Calculated properties

(100)-oriented Ge$_{3}$Nb$_{4}$V surface (space group I4/mcm), 10.0-Å-thick slab by PBEsol -> γ$_{surf}$ 2.69 J m-2
Zr3AlN (space group Cmcm) by vdW-DF3-opt1 -> electronic density of states near the Fermi level (within about 0.4 eV) 0.630 states/eV per atom
Co$_{2}$Cu$_{3}$Ni (space group P3m1) by r2SCAN (remark: doubtful: it includes the strain energy of another functional's geometry) -> heat of formation 0.08 eV atom⁻¹
(010)-oriented AgRb$_{2}$S$_{4}$Ta surface (space group Fddd), 6.8-Å-thick slab by PBEsol -> γ$_{surf}$ 0.19 J m-2
Ru$_{2}$Si$_{2}$Zr (space group I4/mmm), V$_{\mathrm{Si}}^{0}$, 25-atom supercell by PBEsol -> electronic density of states near the Fermi level (within about 0.4 eV) 0.561 states/eV per atom
MgHfN2 (space group I41/amd), Zn substituting for Mg, 1 in 8 by MGGAC -> calculated largest spacing between adjacent energy levels near the Fermi level 1.545 eV, calculated energy gap between occupied and unoccupied states 1.545 eV
PbSn2Te3 (space group Immm), (100) surface, 11.2 Å film by LDA (remark: doubtful) -> calculated band gap E$_{g}$ 0.00 eV
wurtzstannite Cu$_{2}$GeS$_{4}$Zn, B$_{\mathrm{Ge}}$, 1/4 substitution by PBEsol -> substitutional energy 0.20 eV